Calculated properties

According to PBEsol at r²SCAN's lattice, the complex formed by a H interstitial defect and a H interstitial defect in tetragonal SnO (charge +2, C1 symmetry, local vibrational mode: the 2nd highest of 6, mainly a stretch of O-H) (remark: the structure may be metastable in r2SCAN) has a harmonic wavenumber of 3120 cm-1.